First-principles data

Q: What does DFT (r2SCAN) give for tetragonal AlGaBaS4 (P4/nbm)?
A: The conduction-band effective mass is 0.40 m0.

Task: estimate the r2SCAN+D3(BJ) result for CaS2 (Immm).
Answer: conduction-band effective mass 0.32 m0